{"formula": "(001)-oriented orthorhombic NiSiTi surface", "sg": "Pnma", "case": "3.5 Å film", "xc": "GGA-PBEsol", "specific surface energy [J m⁻²]": 2.59}
{"formula": "HfMg2O6Ti", "sg": "P4/mmm", "xc": "GGA-PBEsol", "C44 [GPa]": 59.28, "Γ-point frequency of the computational cell's topmost phonon branch [cm⁻¹]": 910.7, "Poisson's ratio from the Hill-averaged bulk and shear moduli": 0.302, "v_L (polycrystal) [km s⁻¹]": 7.651, "shear sound speed (polycrystalline) [km s⁻¹]": 4.074, "elastic-constant Debye temperature T_D [K]": 590.7}
{"formula": "(110)-oriented CsCl-type CoFe surface", "case": "9.9 Å film", "xc": "LDA", "near-Fermi-level density of states (DOS, window half-width ≈ 0.2 eV) [states/eV per atom]": 0.740, "maximum local spin moment [μ_B]": 2.866}
{"formula": "NiO (nickel(II) oxide)", "sg": "R-3m", "lab value": "ordered moment = 2 μB (rhombohedral, for Ni, neutron diffraction)", "xc": "RPBE", "maximum local spin moment [μ_B]": 1.399}
{"formula": "Al3As4Ga3P2", "sg": "P3m1", "xc": "GFN1-xTB (tight binding)", "Voigt–Reuss–Hill shear modulus [GPa]": 32.28, "VRH Young's modulus [GPa]": 82.67, "C11 [GPa]": 111.3, "C12 [GPa]": 45.02, "C13 [GPa]": 31.16, "C33 [GPa]": 128.0}
{"formula": "Al4AsIn8P10Sb", "sg": "Cm", "xc": "GGA-PBEsol", "mean bond length at the As site for 4-fold coordination [angstrom]": 2.579, "mean bond length at the Sb site for 4-fold coordination [angstrom]": 2.696}
{"formula": "(11-20)-oriented GeSeSn2Te2 surface", "sg": "P3m1", "case": "4.3 Å film", "xc": "TPSS", "remark": "doubtful: it includes the strain energy of another functional's geometry", "specific surface energy [J m⁻²]": 0.17}
{"formula": "(110)-oriented PdPtS2 surface", "sg": "Pmm2", "case": "15.1 Å film", "xc": "GGA-PBE", "ionization energy [eV]": 5.30}
{"formula": "LaNi2B2C (lanthanum nickel borocarbide)", "sg": "I4/mmm", "case": "(100) face, 3.8 Å film", "xc": "MACE-MPA-0 (machine-learned potential)", "specific surface energy [J m⁻²]": 1.61}
{"formula": "N5NbTa2", "sg": "Cmc21", "xc": "MACE-MPA-0 (machine-learned potential)", "mean atomic volume [A^3/atom]": 13.0}
{"formula": "AuPd", "sg": "R-3m", "case": "substitutional platinum on the gold site, under -0.5% of biaxial strain in the (0001) plane ({111} on the underlying cubic axes), 1 in 16", "xc": "PW91", "remark": "doubtful", "near-Fermi-level density of states (DOS, window half-width ≈ 0.4 eV) [states/eV per atom]": 0.692}
{"formula": "(11-20)-oriented Mg2S3Zn surface", "sg": "P-3m1", "case": "7.3 Å film", "xc": "PBE+D3", "remark": "doubtful: it includes the strain energy of another functional's geometry", "specific surface energy [J m⁻²]": 0.97}